| crystal | symmetry | theory | result | experiment |
|---|---|---|---|---|
| Pd8P2S | C2/m, #12 | r2SCAN meta-GGA | width of the hyperbolic frequency range 0.00 eV; average interband ε₂ between 800 and 2500 nm 38 | - |
| BaLaRh2In4 | Amm2, #38 | r2SCAN meta-GGA | G-modulus 26.2 GPa; modulus of elasticity in tension 69.1 GPa; Poisson's ratio (μ) 0.32; density ρ 8.04 g cm⁻³; bulk modulus under hydrostatic loading 61.1 GPa; universal elastic anisotropy index 1.8 | - |
| Co21Ge2B6 | Fm-3m | r²SCAN+SOC | spin magnetisation 1.05 T | saturation moment per atom = 0.406 μB (tau (Cr23C6 type), per Co atom, extrapolated to 0 K and infinite field) |
| Fe6CoNi | R-3m, #166 | r2SCAN meta-GGA | (ρλ)_max (worst transport axis) 14.3 ×10⁻¹⁶ Ω m²; transport spin polarisation 89 % | - |
| CaY2Zn9 | R-3m, #166 | r2SCAN meta-GGA | EFG tensor eigenvalue V_zz for Ca 0.68 ×10²¹ V/m²; asymmetry parameter η of the Ca EFG tensor 0.00; modulus of the calcium nuclear quadrupole coupling e²Qq/h 0.667 MHz; highest-frequency Ca NQR line 0.143 MHz; EFG tensor eigenvalue V_zz for Y 0.79 ×10²¹ V/m²; asymmetry parameter η of the Y EFG tensor 0.00 | - |
| CsPTeSe3 | C2/m, #12 | r²SCAN+rVV10 | theoretical direct gap E_g,dir with spin-orbit coupling included 0.67 eV | - |
| BaSrFeO4 | Cmcm | HSE06 hybrid DFT | theoretical energy gap 0.00 eV | - |
| Rb3KAg2As2 | Pm | HSE06 hybrid DFT | theoretical energy gap 1.81 eV | - |
| PrCu3Ru4O12 | Im-3, #204 | r²SCAN+U | mean Bader atomic volume of praseodymium 15.0 Å3; mean Bader atomic volume of copper 9.9 Å3; mean Bader atomic volume of ruthenium 10.6 Å3; mean Bader atomic volume of oxygen 10.3 Å3 | - |
| Ca3Rh4Ga2 | C2/m | r2SCAN meta-GGA | width of the hyperbolic frequency range 0.00 eV; average interband ε₂ between 800 and 2500 nm 28 | - |
| Cs3Ca2USe6 | C2/m, #12 | r²SCAN+rVV10 shifted to the HSE06 gap | refractive index n for 589 nm light polarised normal to (001) 2.32; refractive index at 589 nm for light polarized at 6° to a 2.40; refractive index at 589 nm for light polarized at 5° to b 2.40 | - |
| K3WOS3Cl | Pca2_1, #29 | r²SCAN+SOC | valence-band spin splitting Δ_v 0.00 meV; spin-orbit-induced spin splitting in the conduction band 0.00 meV | - |
| Mg10PtBi4 | I4/m, #87 | r²SCAN+rVV10 | energy above the hull (EAH) 0.0 meV atom⁻¹; cohesive energy of the solid 2.67 eV per atom; density ρ 5.33 g cm⁻³; DFT+SOC formation energy -0.348 eV per atom | - |
| UPtGa | P-62m, #189 | r2SCAN meta-GGA | shortest Pt–Ga bond length 2.66 Å; shortest U–Pt bond length 2.95 Å | - |
| In8GaSn2 | Immm, #71 | r2SCAN meta-GGA | number of electrons in occupied 4p states per Ga atom 1.7; occupied Ga 4p band centre relative to E_F -3.64 eV; number of electrons in occupied 5s states per Sn atom 1.5; occupied Sn 5s band centre relative to E_F -6.67 eV; number of electrons in occupied 5p states per Sn atom 2.4; occupied Sn 5p band centre relative to E_F -3.13 eV | - |
| VRu4Si3 | P4/mmm | r2SCAN meta-GGA | average Bader charge of V 1.18 e; average Bader charge of Ru -0.82 e; average Bader charge of Si 0.70 e | - |